Relaxed structures from a DFT study of Ru(CH3C(O)CHC(CH2)O)(acac)(CO)2 adsorbed on Al/Ru-terminated RuAl(110)

They can include metastable forms and reference structures, such as a clean host or a free molecule. Learned potentials proposed many of the starting structures, and made any amorphous part.

A slab (Al56C12H13O6Ru57), relaxed in rev-vdW-DF2 with the first 56 atoms held:
144
Lattice="14.6617 0 0 -4.8872 12.0953 0 0 0 27.5" pbc="T T F"
Al 3.665 0 6
Al 10.996 0 6
Ru 1.222 0.864 6
Ru 8.553 0.864 6
Al 6.109 1.728 6
Al 13.44 1.728 6
Ru 3.665 2.592 6
Ru 10.996 2.592 6
Al 1.222 3.456 6
Al 8.553 3.456 6
Ru -1.222 4.32 6
Ru 6.109 4.32 6
Al 3.665 5.184 6
Al 10.996 5.184 6
Ru 1.222 6.048 6
Ru 8.553 6.048 6
Al -1.222 6.912 6
Al 6.109 6.912 6
Ru 3.665 7.776 6
Ru 10.996 7.776 6
Al 1.222 8.639 6
Al 8.553 8.639 6
Ru -1.222 9.503 6
Ru 6.109 9.503 6
Al -3.665 10.367 6
Al 3.665 10.367 6
Ru 1.222 11.231 6
Ru 8.553 11.231 6
Al 0 0 8.116
Al 7.331 0 8.116
Ru 4.887 0.864 8.116
Ru 12.218 0.864 8.116
Al 2.444 1.728 8.116
Al 9.774 1.728 8.116
Ru 0 2.592 8.116
Ru 7.331 2.592 8.116
Al 4.887 3.456 8.116
Al 12.218 3.456 8.116
Ru 2.444 4.32 8.116
Ru 9.774 4.32 8.116
Al 0 5.184 8.116
Al 7.331 5.184 8.116
Ru -2.444 6.048 8.116
Ru 4.887 6.048 8.116
Al 2.444 6.912 8.116
Al 9.774 6.912 8.116
Ru 0 7.776 8.116
Ru 7.331 7.776 8.116
Al -2.444 8.639 8.116
Al 4.887 8.639 8.116
Ru 2.444 9.503 8.116
Ru 9.774 9.503 8.116
Al 0 10.367 8.116
Al 7.331 10.367 8.116
Ru -2.444 11.231 8.116
Ru 4.887 11.231 8.116
Al 3.642 0.002 10.218
Ru 8.586 0.84 10.249
Al 6.119 1.75 10.204
Al 13.429 1.738 10.205
Ru 3.67 2.597 10.188
Ru 10.984 2.597 10.233
Al 8.517 3.429 10.222
Al 1.239 3.464 10.185
Ru -1.203 4.327 10.21
Ru 6.097 4.327 10.212
Al 3.655 5.182 10.204
Al 11.008 5.18 10.2
Ru 8.549 6.025 10.195
Ru 1.229 6.062 10.21
Al -1.206 6.924 10.207
Al 6.12 6.914 10.202
Ru 3.672 7.767 10.247
Ru 10.994 7.773 10.207
Al 8.528 8.61 10.194
Al 1.243 8.656 10.194
Ru -1.215 9.514 10.221
Al 3.631 10.33 10.235
Al -3.63 10.373 10.244
Ru 1.191 11.238 10.191
Al 6.127 12.073 10.164
Ru 1.204 0.863 10.266
Ru 6.091 9.501 10.255
Ru 8.603 11.214 10.274
Al 7.215 0.01 12.177
Ru 4.812 0.942 12.278
Al 2.42 1.771 12.3
Ru -0.019 2.747 12.26
Al 4.817 3.501 12.328
Ru 2.405 4.346 12.302
Ru 9.774 4.266 12.278
Al 7.342 5.114 12.338
Ru 4.904 6.035 12.286
Ru -2.413 6.053 12.295
Al 9.816 6.775 12.299
Ru 7.381 7.67 12.317
Ru 0.094 7.854 12.301
Al -2.332 8.585 12.306
Ru 9.867 9.271 12.348
Al -0.049 10.447 12.322
Al 7.411 10.363 12.258
Ru 4.943 11.254 12.273
Al 14.525 0.15 12.375
Ru 12.1 1.004 12.363
Ru 7.213 2.57 12.392
Al 12.196 3.522 12.363
Al 0.015 5.314 12.364
Al 2.482 6.921 12.353
Al 4.962 8.597 12.372
Ru -2.518 11.143 12.443
Al 9.641 1.753 12.463
Ru 2.44 9.561 12.518
O 4.935 9.771 13.95
O -3.945 12.059 13.897
O 8.141 10.641 13.997
O 9.311 0.428 14.132
C 7.053 1.075 14.252
C 8.921 9.524 14.31
C 8.03 0.048 14.412
C 12.252 1.212 14.393
H 7.331 7.997 14.361
C 3.582 9.579 14.378
C -3.467 10.887 14.405
H 7.379 2.106 14.53
C 10.339 9.688 14.452
C 2.755 10.749 14.529
Ru 6.315 11.584 14.526
H 6.04 0.817 14.601
H 3.945 7.551 15.05
C 8.177 8.417 14.993
H 10.828 8.857 14.97
O 12.751 1.992 15.145
H 1.829 10.596 15.09
H 8.834 7.587 15.282
H -1.781 11.882 15.314
C 3.483 8.483 15.412
C -2.492 11.078 15.544
H 2.432 8.276 15.659
H -1.937 10.151 15.743
H 7.658 8.806 15.889
H 4.01 8.797 16.332
C 6.537 11.628 16.384
H -3.052 11.354 16.456
O 6.691 11.7 17.533

A slab (Al56C12H13O6Ru57), relaxed in rev-vdW-DF2 with the first 56 atoms held:
144
Lattice="14.6617 0 0 -4.8872 12.0953 0 0 0 27.5" pbc="T T F"
Al 3.665 0 6
Al 10.996 0 6
Ru 1.222 0.864 6
Ru 8.553 0.864 6
Al 6.109 1.728 6
Al 13.44 1.728 6
Ru 3.665 2.592 6
Ru 10.996 2.592 6
Al 1.222 3.456 6
Al 8.553 3.456 6
Ru -1.222 4.32 6
Ru 6.109 4.32 6
Al 3.665 5.184 6
Al 10.996 5.184 6
Ru 1.222 6.048 6
Ru 8.553 6.048 6
Al -1.222 6.912 6
Al 6.109 6.912 6
Ru 3.665 7.776 6
Ru 10.996 7.776 6
Al 1.222 8.639 6
Al 8.553 8.639 6
Ru -1.222 9.503 6
Ru 6.109 9.503 6
Al -3.665 10.367 6
Al 3.665 10.367 6
Ru 1.222 11.231 6
Ru 8.553 11.231 6
Al 0 0 8.116
Al 7.331 0 8.116
Ru 4.887 0.864 8.116
Ru 12.218 0.864 8.116
Al 2.444 1.728 8.116
Al 9.774 1.728 8.116
Ru 0 2.592 8.116
Ru 7.331 2.592 8.116
Al 4.887 3.456 8.116
Al 12.218 3.456 8.116
Ru 2.444 4.32 8.116
Ru 9.774 4.32 8.116
Al 0 5.184 8.116
Al 7.331 5.184 8.116
Ru -2.444 6.048 8.116
Ru 4.887 6.048 8.116
Al 2.444 6.912 8.116
Al 9.774 6.912 8.116
Ru 0 7.776 8.116
Ru 7.331 7.776 8.116
Al -2.444 8.639 8.116
Al 4.887 8.639 8.116
Ru 2.444 9.503 8.116
Ru 9.774 9.503 8.116
Al 0 10.367 8.116
Al 7.331 10.367 8.116
Ru -2.444 11.231 8.116
Ru 4.887 11.231 8.116
Al 11 0.017 10.208
Ru 1.218 0.854 10.208
Ru 8.564 0.875 10.231
Al 6.104 1.733 10.197
Al 13.437 1.721 10.199
Ru 3.637 2.581 10.211
Ru 11.001 2.599 10.208
Al 1.211 3.453 10.195
Al 8.555 3.472 10.188
Ru -1.242 4.309 10.188
Ru 6.106 4.329 10.225
Al 10.98 5.181 10.203
Ru 8.547 6.066 10.207
Al -1.221 6.914 10.204
Ru 10.994 7.771 10.207
Al 8.557 8.631 10.231
Ru -1.232 9.494 10.216
Ru 6.141 9.524 10.184
Al -3.663 10.363 10.207
Al 3.669 10.376 10.183
Ru 1.224 11.235 10.239
Ru 8.562 11.232 10.195
Al -1.225 12.084 10.194
Al 3.649 5.147 10.292
Ru 1.239 6.065 10.278
Al 6.124 6.913 10.253
Ru 3.649 7.728 10.252
Al 1.205 8.657 10.257
Al 4.935 8.651 12.107
Al 7.318 0.114 12.341
Ru 4.859 0.837 12.288
Ru 12.235 0.88 12.29
Al 2.425 1.711 12.33
Al 9.803 1.739 12.346
Ru -0.021 2.564 12.281
Ru 7.372 2.626 12.283
Al 4.894 3.367 12.262
Al 12.208 3.456 12.343
Ru 9.755 4.318 12.306
Al -0.037 5.127 12.252
Al 7.355 5.235 12.316
Ru 12.197 6.027 12.288
Al 9.763 6.911 12.309
Ru -0.08 7.743 12.336
Al -2.46 8.636 12.32
Ru 9.781 9.524 12.305
Al -0.023 10.327 12.332
Al 7.345 10.417 12.298
Ru -2.438 11.229 12.306
Al 9.77 12.091 12.341
Ru 4.932 5.904 12.449
Ru 7.358 7.822 12.409
Ru 2.461 9.677 12.392
Ru 4.877 11.251 12.406
Ru 2.379 4.245 12.47
Al 2.448 7.121 12.483
O 1.242 6.693 13.864
O 3.791 7.064 13.931
C 1.445 5.364 14.266
C 3.975 5.773 14.363
Ru 4.434 9.316 14.36
C 2.477 9.692 14.448
C 2.803 4.915 14.477
O 6.57 8.636 14.513
C 4.921 11.18 14.496
C 5.335 5.432 14.622
H 9.111 9.194 14.819
H -0.635 5.067 14.858
H 5.545 4.427 14.997
H 5.991 6.219 14.998
H 2.926 4.043 15.128
C 0.384 4.875 15.23
H 8.987 7.461 15.174
O 1.65 9.848 15.283
O 5.156 12.02 15.308
H 0.486 3.798 15.419
C 8.717 8.462 15.553
C 7.226 8.584 15.645
H 0.499 5.429 16.179
O 4.297 8.691 16.378
H 9.203 8.616 16.524
C 6.63 8.587 16.905
C 5.247 8.567 17.211
H 7.311 8.534 17.753
C 4.821 8.39 18.647
H 4.063 7.596 18.704
H 4.339 9.318 18.989
H 5.659 8.151 19.312

A slab (Al56C12H13O6Ru57), relaxed in rev-vdW-DF2 with the first 56 atoms held:
144
Lattice="14.6617 0 0 -4.8872 12.0953 0 0 0 27.5" pbc="T T F"
Al 3.665 0 6
Al 10.996 0 6
Ru 1.222 0.864 6
Ru 8.553 0.864 6
Al 6.109 1.728 6
Al 13.44 1.728 6
Ru 3.665 2.592 6
Ru 10.996 2.592 6
Al 1.222 3.456 6
Al 8.553 3.456 6
Ru -1.222 4.32 6
Ru 6.109 4.32 6
Al 3.665 5.184 6
Al 10.996 5.184 6
Ru 1.222 6.048 6
Ru 8.553 6.048 6
Al -1.222 6.912 6
Al 6.109 6.912 6
Ru 3.665 7.776 6
Ru 10.996 7.776 6
Al 1.222 8.639 6
Al 8.553 8.639 6
Ru -1.222 9.503 6
Ru 6.109 9.503 6
Al -3.665 10.367 6
Al 3.665 10.367 6
Ru 1.222 11.231 6
Ru 8.553 11.231 6
Al 0 0 8.116
Al 7.331 0 8.116
Ru 4.887 0.864 8.116
Ru 12.218 0.864 8.116
Al 2.444 1.728 8.116
Al 9.774 1.728 8.116
Ru 0 2.592 8.116
Ru 7.331 2.592 8.116
Al 4.887 3.456 8.116
Al 12.218 3.456 8.116
Ru 2.444 4.32 8.116
Ru 9.774 4.32 8.116
Al 0 5.184 8.116
Al 7.331 5.184 8.116
Ru -2.444 6.048 8.116
Ru 4.887 6.048 8.116
Al 2.444 6.912 8.116
Al 9.774 6.912 8.116
Ru 0 7.776 8.116
Ru 7.331 7.776 8.116
Al -2.444 8.639 8.116
Al 4.887 8.639 8.116
Ru 2.444 9.503 8.116
Ru 9.774 9.503 8.116
Al 0 10.367 8.116
Al 7.331 10.367 8.116
Ru -2.444 11.231 8.116
Ru 4.887 11.231 8.116
Al 11.016 0.011 10.198
Ru 1.212 0.853 10.201
Ru 8.574 0.858 10.215
Al 6.146 1.747 10.241
Al 13.44 1.728 10.223
Ru 3.676 2.593 10.24
Ru 10.998 2.598 10.206
Al 1.209 3.436 10.197
Al 8.545 3.442 10.21
Ru -1.229 4.307 10.213
Al 3.688 5.191 10.221
Al 10.994 5.178 10.191
Ru 8.568 6.052 10.193
Al -1.253 6.892 10.18
Al 6.126 6.919 10.196
Ru 10.985 7.774 10.194
Al 8.549 8.643 10.206
Ru -1.224 9.49 10.222
Ru 6.12 9.523 10.184
Al -3.664 10.362 10.194
Al 3.648 10.351 10.215
Ru 1.231 11.248 10.218
Ru 8.56 11.232 10.208
Al -1.226 12.09 10.207
Ru 6.103 4.321 10.262
Ru 1.204 6.034 10.255
Ru 3.669 7.745 10.275
Al 1.254 8.667 10.258
Ru 4.906 0.84 12.276
Ru 12.214 0.85 12.314
Al 2.448 1.639 12.306
Al 9.806 1.746 12.33
Ru -0.006 2.601 12.31
Ru 9.793 4.32 12.284
Al 7.382 5.159 12.259
Ru 12.18 6.016 12.27
Al 2.356 6.799 12.335
Al 9.761 6.925 12.322
Ru 7.337 7.803 12.283
Ru -0.111 7.89 12.288
Al -2.514 8.608 12.32
Al 4.893 8.741 12.261
Ru 9.772 9.527 12.295
Al -0.026 10.425 12.298
Al 7.339 10.372 12.346
Ru -2.486 11.194 12.296
Ru 4.921 11.262 12.272
Al 2.487 12.049 12.32
Al 14.648 0.018 12.353
Al 4.915 3.443 12.393
Al 12.226 3.432 12.355
Ru 2.448 4.207 12.367
Al -0.038 5.191 12.367
Ru 4.971 6.114 12.405
Ru 7.352 2.514 12.493
Ru 2.411 9.491 12.527
O 0.832 6.571 13.713
O 3.338 7.025 13.898
O 5.012 3.276 14.3
C 2.116 3.907 14.336
C 0.53 7.783 14.312
C 3.066 8.37 14.338
C 6.395 3.177 14.511
Ru 3.854 5.027 14.535
C 1.67 8.719 14.454
C 6.9 1.846 14.559
O 5.628 6.069 14.605
H 6.147 1.063 14.721
H 7.831 7.461 14.778
O 1.313 3.348 15.02
C 7.169 4.295 15.014
H 5.091 8.761 15.025
H 7.845 1.673 15.081
C 6.794 5.615 15.083
H -1.327 7.065 15.13
H 1.455 9.554 15.131
H 8.161 4.037 15.392
C -0.488 7.713 15.419
C 4.051 8.853 15.372
C 7.686 6.702 15.585
H 3.856 9.906 15.618
H -0.878 8.714 15.651
H 8.675 6.327 15.879
H -0.016 7.302 16.33
H 3.949 8.243 16.289
C 3.387 4.964 16.356
H 7.221 7.231 16.432
O 3.029 4.959 17.458

A slab (Al56C12H13O6Ru57), relaxed in rev-vdW-DF2 with the first 56 atoms held:
144
Lattice="14.6617 0 0 -4.8872 12.0953 0 0 0 27.5" pbc="T T F"
Al 3.665 0 6
Al 10.996 0 6
Ru 1.222 0.864 6
Ru 8.553 0.864 6
Al 6.109 1.728 6
Al 13.44 1.728 6
Ru 3.665 2.592 6
Ru 10.996 2.592 6
Al 1.222 3.456 6
Al 8.553 3.456 6
Ru -1.222 4.32 6
Ru 6.109 4.32 6
Al 3.665 5.184 6
Al 10.996 5.184 6
Ru 1.222 6.048 6
Ru 8.553 6.048 6
Al -1.222 6.912 6
Al 6.109 6.912 6
Ru 3.665 7.776 6
Ru 10.996 7.776 6
Al 1.222 8.639 6
Al 8.553 8.639 6
Ru -1.222 9.503 6
Ru 6.109 9.503 6
Al -3.665 10.367 6
Al 3.665 10.367 6
Ru 1.222 11.231 6
Ru 8.553 11.231 6
Al 0 0 8.116
Al 7.331 0 8.116
Ru 4.887 0.864 8.116
Ru 12.218 0.864 8.116
Al 2.444 1.728 8.116
Al 9.774 1.728 8.116
Ru 0 2.592 8.116
Ru 7.331 2.592 8.116
Al 4.887 3.456 8.116
Al 12.218 3.456 8.116
Ru 2.444 4.32 8.116
Ru 9.774 4.32 8.116
Al 0 5.184 8.116
Al 7.331 5.184 8.116
Ru -2.444 6.048 8.116
Ru 4.887 6.048 8.116
Al 2.444 6.912 8.116
Al 9.774 6.912 8.116
Ru 0 7.776 8.116
Ru 7.331 7.776 8.116
Al -2.444 8.639 8.116
Al 4.887 8.639 8.116
Ru 2.444 9.503 8.116
Ru 9.774 9.503 8.116
Al 0 10.367 8.116
Al 7.331 10.367 8.116
Ru -2.444 11.231 8.116
Ru 4.887 11.231 8.116
Al 3.713 0.038 10.206
Al 10.991 0.003 10.21
Ru 8.55 0.877 10.214
Al 13.445 1.729 10.211
Ru 10.996 2.59 10.199
Al 1.163 3.404 10.215
Al 8.555 3.448 10.215
Ru -1.214 4.312 10.231
Ru 6.109 4.305 10.241
Al 3.706 5.222 10.191
Al 11.001 5.176 10.194
Ru 1.223 6.057 10.249
Ru 8.565 6.062 10.189
Al -1.237 6.906 10.184
Al 6.101 6.907 10.204
Ru 3.673 7.783 10.219
Ru 10.983 7.768 10.194
Al 1.234 8.657 10.178
Al 8.565 8.654 10.232
Ru -1.234 9.524 10.215
Ru 6.11 9.497 10.216
Al -3.71 10.331 10.211
Al 3.665 10.371 10.203
Ru 1.216 11.245 10.214
Ru 8.531 11.22 10.191
Ru 1.247 0.831 10.254
Al 6.105 1.729 10.289
Ru 3.646 2.607 10.281
Ru 2.398 4.306 12.2
Al 7.378 5.178 12.232
Ru -0.046 7.854 12.227
Al 9.743 12.079 12.22
Ru 12.204 0.865 12.291
Al 9.788 1.731 12.32
Al 4.843 3.461 12.343
Al 12.193 3.461 12.319
Ru 9.803 4.344 12.281
Al -0.099 5.222 12.335
Ru 4.884 6.084 12.322
Ru 12.182 6.058 12.288
Al 9.748 6.934 12.343
Ru 7.319 7.771 12.278
Al -2.472 8.592 12.275
Al 4.887 8.64 12.347
Ru 2.448 9.474 12.3
Al 0.052 10.382 12.334
Al 7.355 10.367 12.347
Ru -2.449 11.149 12.332
Ru 4.907 11.22 12.297
Al 2.485 12.052 12.277
Al 2.467 1.717 12.407
Al 2.448 6.931 12.379
Ru 9.782 9.515 12.428
Ru 4.904 0.812 12.524
Ru 7.391 2.586 12.471
Ru -0.052 2.571 12.572
O 1.358 5.663 13.617
O 5.326 4.215 13.959
C 1.849 4.482 14.238
C -3.111 10.769 14.165
O 2.243 1.686 14.342
C 6.628 3.878 14.282
C 0.714 3.548 14.422
C -0.192 1.281 14.486
C 0.953 2.135 14.459
O 4.88 1.39 14.641
C 7.003 2.524 14.623
O -4.044 10.098 14.597
Ru -1.551 11.932 14.639
H -0.023 0.214 14.656
H 7.208 5.958 14.671
C 6.189 1.354 14.795
H 13.568 1.648 14.981
H -0.144 3.927 14.996
H 7.976 2.446 15.115
C 7.311 4.953 15.117
H 3.544 5.469 15.137
H 1.569 11.323 15.154
H 8.38 4.743 15.263
C -0.751 10.421 15.262
C 2.781 4.721 15.389
C 6.795 0.196 15.542
H 7.891 0.225 15.509
H 3.288 3.785 15.657
O -0.33 9.425 15.708
H 6.804 4.981 16.098
H 2.199 5.076 16.259
H 6.468 0.269 16.595
